First-principles data

With DFT (r2SCAN), we obtain for Ti<sub>2</sub>V<sub>2</sub>Cr [Fmmm, no. 69] a volume of 14.4 Å³/atom. Calculations on Nb substituting for Sc (8-fold site) in Sc5Si3 [P63/mcm] (1 in 30) with r2SCAN+SOC yield a density of states within about 0.4 eV of the Fermi level of 0.618 states/eV per atom. Calculations on a substitutional oxygen impurity at the chlorine site (OCl) (1-fold site) in PtTeCl<sub>2</sub> [P2<sub>1</sub>/m, no. 11] (sublattice concentration 1/16) with DFT (LDA) (remark: doubtful: the moment doesn't fit the electron count, so bands are partly filled on this k-mesh) yield a net spin moment of the cell of 0.833 μB and a largest spin moment on one atom of 0.166 μB. With PBEsol+SOC, we obtain for a neutral missing plutonium atom (VPu) in plutonium(III) oxysulfide (Pu<sub>2</sub>O<sub>2</sub>S) [P-3m1, no. 164] (30-atom simulation cell) (remark: doubtful: the moment doesn't fit the electron count, so bands are partly filled on this k-mesh) a net spin moment of the cell of 47.86 μB, a largest spin moment on one atom of 4.480 μB and a largest orbital moment on one atom, in size of 2.200 μB. With r2SCAN-L, we obtain for a neutral Cu vacancy in Li5CuO4 [C2/m] (40-atom cell) a net spin moment of the cell of 3 μB and a largest spin moment on one atom of 0.542 μB. Calculations on BaAlP2O8 [P-3m1] with DFT-PBEsol yield an elastic constant C33 of 88.47 GPa, an elastic constant C44 of 37.19 GPa and a Poisson's ratio (Hill average) of 0.267. Calculations on ZrNi<sub>8</sub> [I4/mmm, no. 139] with DFT-PBEsol yield an energy of formation of -0.16 eV/atom. With HSE12s, we obtain for a (100)-oriented film of WPd<sub>3</sub> (t<sub>film</sub> ≈ 9 Å, surface ∥ parent {0001}_hex, Pt replacing the outermost Pd) a density of states within about 0.2 eV of the Fermi level of 0.513 states/eV per atom. With HSE12s, we obtain for a neutral Ti vacancy in Ti4Nb4Rh [I4/mmm] (27-atom cell) a density of states within about 0.4 eV of the Fermi level of 1.029 states/eV per atom. Calculations on Y substituting for Ca in CaCuF5 [C2/c] (1 in 4) with DFT (r2SCAN) (remark: not the ground state) yield a lattice constant a of 8.909 Å, a lattice constant b of 6.355 Å, a lattice constant c of 7.589 Å, a mean distance from the doped site to its 7 nearest neighbours of 2.240 Å and a change in volume per atom of 0.553 %. Calculations on TiTaFeCo [F-43m] with PBEsol+SOC yield a net moment of 0.43 μB/atom. With hybrid DFT (HSE06), we obtain for a neutral Ga vacancy (site 4 of 6) in Ga3AlN3P [P3m1] (48-atom cell) a density of states within about 0.4 eV of the Fermi level of 0.144 states/eV per atom. Calculations on a substitutional silver impurity at the palladium site (AgPd) in Nb<sub>2</sub>Pd [P4/nmm, no. 129] (sublattice concentration 1/8) with DFT-PBEsol yield a substitution energy of 1.02 eV. With DFT-PBEsol, we obtain for the Zr<sub>4</sub>ZnIn(1 1 0) surface [C2/m, no. 12] (film thickness 14.5 Å) a theoretical band gap of 0.00 eV. With DFT-PBEsol, we obtain for NbCuTe<sub>2</sub> [P2<sub>1</sub>/m, no. 11] a density of states within about 0.2 eV of the Fermi level of 0.334 states/eV per atom. With r2SCAN+rVV10+SOC, we obtain for a substitutional hafnium impurity at the tantalum site (HfTa) (site 3 of 3) in Ta<sub>3</sub>WO<sub>6</sub> [R3, no. 146] (sublattice concentration 1/12) (remark: doubtful: the cells may differ in a second way, such as a distortion that only some of them made, so their differences needn't come from the stated change) a substitution energy of -2.55 eV. Calculations on a substitutional germanium impurity at the silicon site (GeSi) (site 2 of 2) in ZrTiPt<sub>2</sub>Si<sub>2</sub> [P-4m2, no. 115] (sublattice concentration 1/8) with hybrid DFT (HSE06) yield a theoretical widest gap near the Fermi level of 1.754 eV and a theoretical gap between filled and empty levels of 1.754 eV. Calculations on the Y<sub>3</sub>AgZn<sub>2</sub>(1 0 1) surface [P4/mmm, no. 123] (film thickness 10.1 Å) with r2SCAN+D3(BJ)-ATM yield a density of states within about 0.2 eV of the Fermi level of 0.905 states/eV per atom. With r2SCAN+D3(BJ), we obtain for Br4I3Cl [Imm2] a bulk modulus of 10 GPa. Calculations on the (110) surface of CoCu3Al [I4mm] (3.8 Å film) with PBEsol+DMFT yield a theoretical band gap of 0.00 eV. Calculations on a substitutional tin impurity at the antimony site (SnSb) in Al<sub>4</sub>As<sub>3</sub>Sb [Amm2, no. 38] (sublattice concentration 1/4) with DFT (LDA) (remark: doubtful: it includes the strain energy of another functional's geometry) yield a substitution energy of 1.12 eV. Calculations on Sb substituting for W (next to 6 Se) in W3MoSe3Te5 [P3m1] (1 in 9) with DFT (r2SCAN) (remark: doubtful: it includes the strain energy of another functional's geometry) yield a substitution energy of 2.83 eV. Calculations on La<sub>4</sub>Sn<sub>3</sub>PbO<sub>4</sub> [I4mm, no. 107] with DFT-PBEsol yield a theoretical band gap of 0.00 eV. With r2SCAN+D3(BJ)-ATM, we obtain for a neutral Al vacancy in CaPtZnAl2 [I4mm] (25-atom cell, from the pure elements) a defect formation energy of 1.96 eV. With PET-OMat-S (machine-learned potential), we obtain for Nb<sub>2</sub>MnFe<sub>2</sub>Al [Cmcm, no. 63] a transverse speed of sound in a polycrystal of 3.356 km/s and an elastic Debye temperature of 464.6 K. Calculations on a substitutional arsenic impurity at the carbon site (AsC) (site 2 of 2) in 4H-carborundum (2.78% As doping) with DFT (r2SCAN) yield a lattice constant a of 3.099 Å, a lattice constant c of 10.15 Å, a mean distance from the doped site to its 4 nearest neighbours of 2.199 Å and a change in volume per atom of 2.093 %. With DFT (r2SCAN), we obtain for Ti<sub>4</sub>TaMo<sub>3</sub>C<sub>6</sub> [P1, no. 1] a density of 7.478 g/cm³, a mean distance to the nearest neighbour of 2.096 Å, a lattice constant a of 5.276 Å, a lattice constant b of 6.144 Å, a lattice constant c of 6.145 Å and a mean distance from Ta to its 5 nearest neighbours of 2.174 Å. Calculations on a neutral missing tellurium atom (VTe) (next to 6 In) in In<sub>2</sub>Ga<sub>2</sub>STe<sub>3</sub> [R3m, no. 160] (32-site supercell, all Δμ = 0 relative to the elemental phases) with PET-MAD-S 1.6 (machine-learned potential) yield a defect formation energy of 1.39 eV. Calculations on the NiAgCu<sub>2</sub>(11-20) surface [R-3m, no. 166] (film thickness 3.9 Å) with DFT-PBEsol yield a work function of 4.53 eV. Calculations on O substituting for F in RuAgF6 [P-31c] (2.78% O) with DFT (LDA) (remark: doubtful: the moment doesn't fit the electron count, so bands are partly filled on this k-mesh) yield a theoretical widest gap near the Fermi level of 0.469 eV and a theoretical gap between filled and empty levels of 0.000 eV. With optB86b-vdW, we obtain for the (100) surface of TiPdNiAu [I-4m2] (9.6 Å film) a work function of 4.68 eV. Calculations on Nb substituting for W in WIrO6 [Fm-3m] (1 in 4) with DFT-PBEsol yield a substitution energy of -0.57 eV.